Computed values

Within PBEsol+D3(BJ), bismuth selenochloride (BiSeCl) [R3m] is found to have a volume of 27.7 Å³/atom. Y2N [P-3m1] was studied in r²SCAN, where its volume equals 21.3 Å³/atom.